We ran r2SCAN on trigonal TbAl₂Si₂ (space group P3̄m1, No. 164) and found that its high-energy cut-off of the phonon spectrum is 48 meV.
When the N 1s level in orthorhombic ordered Sc₀.₅Al₀.₅N (space group Pmc2₁, No. 26) is calculated with HSE06, the binding energy relative to the valence band maximum is 393.50 eV.